Simulation summary

gas-phase reaction Zn(NEt2)2 + HF → ZnF(NEt2) + HNEt2 by ωB97M(2)//PBE0-D3(BJ) (remark: not checked against measurements) => reaction enthalpy at 298 K -46.9 kJ/mol
reaction Sn(CH3)(OH)2-OSn(OH)2CH3 + H3PO4 (aqueous Sn–O cleavage, tin-oxo resist cluster model), plus 3 explicit H2O, etchant conc. 1 M, route beginning with attachment of the incoming group to the metal by ωB97M-V/C-PCM//B3LYP-D4 (remark: this method missed its lab check; the change with temperature is unreliable; the metal has fewer neighbors than in many solids, so may react far more easily than its film; the metal may hold too few waters; ωB97M-V's barriers on metals are below measured ones; forms with a further bridge, which can be much lower, were left out) => log10 of the reaction rate per bond in 1/s from the Eyring equation at 80 °C with 1 M etchant 9.3, log10 of the reaction rate per bond in 1/s from the Eyring equation at 160 °C with 1 M etchant 9.7
pseudomorphic Ru on V(100), 3 monolayers by r2SCAN+rVV10 (remark: the slab's magnetism may be an artefact) => work function 4.59 eV, nearest-neighbor distance from the first layer to substrate V 2.50 Å, mean Bader charge per first-layer atom -0.78 e, abs(μ_spin) per atom (Hirshfeld, top layer) 1.12 μB, top-layer d-band centroid relative to the Fermi energy -1.45 eV
Si2N2O [Cmc21], O on N's site next to a vacancy of Si, charge 0, spin 1/2, about C1 symmetry, nucleus: O with 2 Si at 1.62 to 1.64 Å, 2.73 Å from the atom with the most spin by r2SCAN on HSE06 geometries => ¹⁷O nuclear quadrupole coupling e²Qq/h -5.33 MHz, N↑ − N↓ in the atom's Voronoi cell 0.016 electrons
H2 interstitial in amorphous Ga2O3, averaged over sites bordering voids by DD-PBE0 + transition-state theory with r2SCAN prefactors (remark: a learned potential made the glass; not checked against measurements) => log₁₀(k/s⁻¹) of the lowest-barrier H2 migration hop at 100 °C, q = 0 -7.4, log₁₀(k/s⁻¹) of the lowest-barrier H2 migration hop at 250 °C, q = 0 -1.9, log₁₀(k/s⁻¹) of the lowest-barrier H2 migration hop at 400 °C, q = 0 1.1
B3-type GaN with cation-site occupancies of 8.33% Zn and 8.33% Ti, σ = 0, single SQS configuration, Ga40Zn4Ti4N48 by HSE06 on r2SCAN+rVV10 geometries (remark: not checked against measurements) => VBM position with the wurtzite VBM as zero, anion-aligned 0.12 eV, CBM relative to wurtzite CBM (aligned at the anions) 0.13 eV
H3O⁺-assisted Si–C bond cleavage by HF in the low-k organosilicate cluster model Si(OH)3-CH3 in aqueous solution, 3 extra explicit H2O, [preassociated etchant] = 1 M, associative mechanism by DLPNO-CCSD(T)/CBS//B3LYP-D4 plus ωB97M-V/SMD solvation (remark: this method missed its lab check) => activation free energy at 25 °C (largest rise from the reactants or any earlier minimum) 165.7 kJ/mol, log10 of the pseudo-first-order Eyring rate constant per bond in s⁻¹ at 25 °C and 1 mol/L preassociated etchant -16.2
adsorbate-free (0001) surface of the α polymorph of Al2O3, band of the umbrella of CH3 bonded to Si (3 modes per cell) at the reacting site after the step SiMe3(NMe2) → SiMe3* + NMe2*, computational cell 1.4 nm² in area by rev-vdW-DF2 (remark: not checked against measurements; the product may have lower forms) => infrared intensity I⊥ (per cell, field perpendicular to the surface plane) 14 km/mol